rev-vdW-DF2 gives Co1 H3 Zr1 in Cmcm, no. 63 (magnetic ordering: ferromagnetic) a formation energy of -0.4 eV per atom.
DFT-PBEsol predicts that tungsten silicide in Fm-3m, no. 225 has a density of 7.989 g/cm³, a mean distance to the nearest neighbour of 2.530 Å, a lattice constant a of 5.844 Å and a shortest distance from W to another atom of 2.530 Å. Experiment gives WSi2 (MoSi2 type (C11b), I4/mmm) a density of 9.75 g/cm³ (X-ray density).
DFT-PBEsol gives a two-dimensional (2D) nanosheet of Bi1 Ge1 Sb1 Te4 (uniaxial strain εxx = -1.5%, x ∥ shortest lattice vector) (remark: doubtful) an electron affinity of 4.2 eV.
DFT (r2SCAN) predicts that ordered PbSn0.5Ge0.5 in P-4m2, no. 115 (-2% [110] uniaxial strain) has a lattice constant a of 4.604 Å, a lattice constant c of 6.621 Å, a density of 7.169 g/cm³, a mean distance to the nearest neighbour of 2.806 Å, a shortest distance from Sn to its first shell of neighbours of 2.898 Å and a longest distance from Sn to its first shell of neighbours of 2.898 Å.
DFT-PBEsol gives LiBaGaP2 in I-4m2 (-1% uniaxial strain along [001]) (remark: doubtful: the gap is so narrow that the bands may be inverted) a hole mass (harmonic mean over directions) of 0.248 m_e.
DFT (r2SCAN) gives Bi1 Sb1 Te4 Tl2 in C2/m, no. 12 a hole mass (harmonic mean over directions) of 0.138 m_e.
DFT-PBEsol gives Co1 Cu2 Mn1 O4 in I-4m2, no. 119 (under biaxial strain of -0.5% in the (001) plane) a density of states within about 0.2 eV of the Fermi level of 0.416 states/eV per atom, a spin polarisation near the Fermi level of 39.81 %, a largest spin moment on one atom of 3.569 μB, an energy relative to the unstrained cell of 0.470 meV/atom and a mean in-plane stress, positive in tension of -1.527 GPa.
DFT (LDA) predicts that cubic strontium difluoride (+2% biaxial (110) strain at constant perpendicular cell length) has a calculated smallest direct gap of 6.773 eV.